SevenNet-l3i5 (machine-learned potential) predicts that a neutral As vacancy in Cu2Mn2AsSb (P4mm) (24-atom cell, from the pure elements) has a formation enthalpy of 1.25 eV. rSCAN gives the B_i (q = 0) defect in zirconium titanium nitride (ZrTi2N3) (P-3m1) (24-atom simulation cell, with respect to the elemental phases) (remark: doubtful: it includes the strain energy of another functional's geometry) a formation enthalpy of 5.20 eV. PBE predicts that the Va_Mo (q = 0) defect (next to 8 Mo) in Ti-Mo compound TiMo6 (P-1) (Ti-rich environment, 28 atoms per supercell) (remark: doubtful: it includes the strain energy of another functional's geometry) has a formation enthalpy of 3.23 eV. PBE predicts that the Va_Ge (q = 0) defect (site 1 of 4) in Sn3Si4Ge7 (I-4m2) (28-atom simulation cell, with respect to the elemental phases) (remark: doubtful) has a formation enthalpy of 2.50 eV. PET-MAD-S 1.6 (machine-learned potential) predicts that a neutral C interstitial in HfZrTiN3 (P3m1) (24-atom cell, from the pure elements) has a formation enthalpy of 4.03 eV. SevenNet-l3i5 (machine-learned potential) gives a neutral Cu interstitial in BSb (F-43m) (32-atom cell, B-rich) a formation enthalpy of 1.02 eV. PBEsol predicts that the Va_Si (q = 0) defect (site 2 of 4) in CSi7 (P-4m2) (C-rich environment, 32 atoms per supercell) has a formation enthalpy of 2.44 eV. PBE predicts that the O_i (q = 0) defect in Mg2SiGeO6 (Cm) (30-atom simulation cell, with respect to the elemental phases) has a formation enthalpy of 1.03 eV. optB86b-vdW gives the Va_Ru (q = 0) defect in B2 ZrRu (Pm-3m) (Zr-rich environment, 32 atoms per supercell) (remark: doubtful: it includes the strain energy of another functional's geometry) a formation enthalpy of 0.81 eV. r2SCAN+rVV10 predicts that a neutral S vacancy in defect chalcopyrite ZnGa2S4 (I-4) (35-atom cell, from the pure elements) (remark: doubtful: it includes the strain energy of another functional's geometry) has a formation enthalpy of 3.17 eV. r2SCAN predicts that the C_i (q = 0) defect in Nb6CN2 (P-3m1) (36-atom simulation cell, with respect to the elemental phases) (remark: doubtful: it includes the strain energy of another functional's geometry) has a formation enthalpy of -0.01 eV. PBE+D3(BJ) predicts that a neutral Li interstitial in alpha-SnO (P4/nmm) (under -0.75% of biaxial strain in the (001) plane, 32-atom cell, O-rich) has a formation enthalpy of 0.05 eV. PBEsol predicts that the O_i (q = 0) defect in hexagonal titanium diboride (Ti-rich environment, 24 atoms per supercell) has a formation enthalpy of 2.47 eV. r2SCAN+rVV10 predicts that the N_i (q = 0) defect in MgHf2N3I (P4/mmm) (28-atom simulation cell, with respect to the elemental phases) (remark: doubtful: it includes the strain energy of another functional's geometry) has a formation enthalpy of 1.69 eV. r2SCAN+rVV10 predicts that the Va_C (q = 0) defect (next to 4 Ta and 2 Ti) in tantalum titanium carbide (TaTiC2) (P4/mmm) (32-atom simulation cell, with respect to the elemental phases) (remark: doubtful: it includes the strain energy of another functional's geometry) has a formation enthalpy of 1.02 eV. PBE gives the Va_Si (q = 0) defect (4-fold site) in cobalt nickel silicide (Co2NiSi6) (Immm) (36-atom simulation cell, with respect to the elemental phases) a formation enthalpy of 2.10 eV. PBEsol gives the Va_Mg (q = 0) defect (8-fold site) in Mg-Li-Au compound Mg3Li2Au (P-3m1) (36-atom simulation cell, with respect to the elemental phases) a formation enthalpy of 1.04 eV. r2SCAN+rVV10 predicts that the Va_Te (q = 0) defect (site 1 of 3) in Mo2STe3 (P3m1) (24-atom simulation cell, with respect to the elemental phases) (remark: doubtful: it includes the strain energy of another functional's geometry) has a formation enthalpy of 2.80 eV. PET-MAD-S 1.6 (machine-learned potential) gives the Va_Al (q = 0) defect (next to 9 Al, 3 Os and 2 Ru) in Os-Ru-Al compound OsRuAl4 (C2/m) (36-atom simulation cell, with respect to the elemental phases) a formation enthalpy of 2.11 eV. PET-OMat-S+D3(BJ) (machine-learned potential) gives a neutral Te vacancy (site 2 of 2) in ZnTe (P63mc) (32-atom cell, Te-rich) a formation enthalpy of 3.15 eV. MACE-MPA-0 (machine-learned potential) gives the Va_O (q = 0) defect in cubic strontium titanium oxide (Pm-3m) (40-atom simulation cell, with respect to the elemental phases) a formation enthalpy of 4.84 eV. PBEsol predicts that a neutral Sn vacancy (site 2 of 3) in Sn9Si3O16 (C222) (28-atom cell, from the pure elements) has a formation enthalpy of 3.12 eV. MACE-MPA-0 (machine-learned potential) predicts that the Va_Se (q = 0) defect in rock-salt lead(II) selenide (Fm-3m) (Se-rich environment, 32 atoms per supercell) has a formation enthalpy of 2.00 eV. MACE-MPA-0 (machine-learned potential) gives a neutral Zn-on-Cd antisite (site 3 of 3) in Cd3Zn3S5Se (P3m1) (36-atom cell, from the pure elements) a formation enthalpy of -0.39 eV.